Task: estimate the PBEsol result for an aluminum atom occupying a silicon lattice site (Al$_{Si}$) in tetragonal Pt$_{2}$Si (1 out of 8).
Answer: substitution energy E$_{sub}$ -0.29 eV

Q: What does PBEsol give for a cobalt atom occupying a copper lattice site (Co$_{Cu}$) in PtCuAl$_{3}$ (P3m1, #156) (1 out of 6)?
A: The substitution energy E$_{sub}$ is -1.08 eV.

Q: What does PET-OMAD-S (machine-learned potential) give for a boron atom occupying a carbon lattice site (B$_{C}$) in SiC (Imm2, #44) (1-in-16 doping, with +2.25% equibiaxial strain parallel to (110))?
A: The substitution energy E$_{sub}$ is 1.71 eV.

Q: What does SevenNet-0 (machine-learned potential) give for a titanium atom occupying a gallium lattice site (Ti$_{Ga}$) (site 2 of 2) in GaAl$_{2}$N$_{3}$ (Cm, #8) (1 out of 6)?
A: The substitution energy E$_{sub}$ is -1.71 eV.

Q: What does LDA give for a bismuth atom occupying a cadmium lattice site (Bi$_{Cd}$) (site 1 of 3) in ordered Cd$_{0.5}$Zn$_{0.5}$Te (P3m1, #156) (1 out of 9) (remark: doubtful: it includes the strain energy of another functional's geometry)?
A: The substitution energy E$_{sub}$ is 2.05 eV.

Q: What does PET-OMat-S (machine-learned potential) give for P substituting for S (next to 2 Nb and 1 W) in NbWS2Se2 (Cm) (1 in 12) (remark: doubtful: it includes the strain energy of another functional's geometry)?
A: The substitution energy E$_{sub}$ is 1.87 eV.

Q: What does SCAN give for Al substituting for Zn (site 2 of 3) in CdZn3O4 (R3m) (1 in 12) (remark: doubtful: it includes the strain energy of another functional's geometry)?
A: The substitution energy E$_{sub}$ is -3.41 eV.

Q: What does MACE-MPA-0+D3(BJ) (machine-learned potential) give for Zn substituting for Al (site 2 of 2) in In3Al2NAs4 (Cm) (1 in 6)?
A: The substitution energy E$_{sub}$ is 0.79 eV.

Task: estimate the SevenNet-l3i5 (machine-learned potential) result for a silicon atom occupying a gallium lattice site (Si$_{Ga}$) in CuPt-ordered Ga$_{0.5}$Al$_{0.5}$As (R3m, #160) (1 out of 7).
Answer: substitution energy E$_{sub}$ 0.84 eV

Task: estimate the r²SCAN result for Ni substituting for Li (site 1 of 2) in Li2TaNbO6 (R3) (1 in 8).
Answer: substitution energy E$_{sub}$ 3.90 eV

Q: What does MACE-MPA-0 (machine-learned potential) give for a nitrogen substitutional (N$_{C}$) in cubic diamond (C) (1 out of 54)?
A: The substitution energy E$_{sub}$ is 1.20 eV.

Q: What does PBEsol give for a gallium atom occupying a tin lattice site (Ga$_{Sn}$) (site 1 of 2) in ordered Sn$_{0.75}$Ge$_{0.25}$O$_{2}$ (Cmmm, #65) (1 out of 6) (remark: doubtful: it includes the strain energy of another functional's geometry)?
A: The substitution energy E$_{sub}$ is 1.46 eV.

Q: What does rev-vdW-DF2 give for a tantalum atom occupying a scandium lattice site (Ta$_{Sc}$) in MgCu2-type ScFe$_{2}$ (1 out of 8) (remark: doubtful: it includes the strain energy of another functional's geometry)?
A: The substitution energy E$_{sub}$ is 0.30 eV.

Task: estimate the PET-OMAD-S (machine-learned potential) result for Bi substituting for S in Pb2SSe (R-3m) (1 in 7).
Answer: substitution energy E$_{sub}$ 1.86 eV

Q: What does PBEsol give for a Br-for-S substitution (BrS) in triclinic Sb2SSeTe (P-1, No. 2) (sublattice concentration 1/6)?
A: The substitution energy E$_{sub}$ is -0.11 eV.

Q: What does PBEsol give for an antimony atom occupying a tellurium lattice site (Sb$_{Te}$) (next to 3 Hg and 1 Zn) in Cd$_{2}$HgZnTe$_{4}$ (P3m1, #156) (1 out of 16)?
A: The substitution energy E$_{sub}$ is 0.92 eV.

Q: What does MACE-MPA-0+D3(BJ) (machine-learned potential) give for an aluminum atom occupying a zinc lattice site (Al$_{Zn}$) in ordered Mg$_{0.5}$Zn$_{0.5}$Te (R3m, #160) (1 out of 7)?
A: The substitution energy E$_{sub}$ is 0.34 eV.

Q: What does MACE-MPA-0+D3(BJ) (machine-learned potential) give for an arsenic atom occupying a sulfur lattice site (As$_{S}$) (site 1 of 2) in ordered GaSe$_{0.5}$S$_{0.5}$ (R3m, #160) (1 out of 8)?
A: The substitution energy E$_{sub}$ is 1.65 eV.

Q: What does rVV10 give for an antimony atom occupying a molybdenum lattice site (Sb$_{Mo}$) (site 4 of 4) in Mo$_{2}$S$_{2}$SeTe (P3m1, #156) (1 out of 12)?
A: The substitution energy E$_{sub}$ is 3.58 eV.

Task: estimate the PBE+D3 result for a germanium atom occupying an antimony lattice site (Ge$_{Sb}$) (site 4 of 6) in Sb$_{2}$STe$_{2}$ (P1, #1) (1 out of 12) (remark: doubtful).
Answer: substitution energy E$_{sub}$ -0.04 eV

Task: estimate the revPBE+D3(BJ) result for a bismuth atom occupying a selenium lattice site (Bi$_{Se}$) (site 2 of 2) in γ-GaSe (1 out of 14) (remark: doubtful: it includes the strain energy of another functional's geometry).
Answer: substitution energy E$_{sub}$ 2.07 eV

Q: What does PET-OMat-S (machine-learned potential) give for Sc substituting for Y in YAg2 (I4/mmm) (1 in 9)?
A: The substitution energy E$_{sub}$ is 0.21 eV.

Task: estimate the LDA result for a germanium atom occupying a gallium lattice site (Ge$_{Ga}$) in ordered Al$_{1.5}$Ga$_{0.5}$O$_{3}$ (Cm, #8) (1 out of 4) (remark: doubtful: it includes the strain energy of another functional's geometry).
Answer: substitution energy E$_{sub}$ 2.91 eV

Task: estimate the PET-OMat-S+D3(BJ) (machine-learned potential) result for a selenium atom occupying a sulfur lattice site (Se$_{S}$) (next to 3 Cd and 3 Zn) in MgCdZnS$_{3}$ (P3m1, #156) (1 out of 12).
Answer: substitution energy E$_{sub}$ 0.42 eV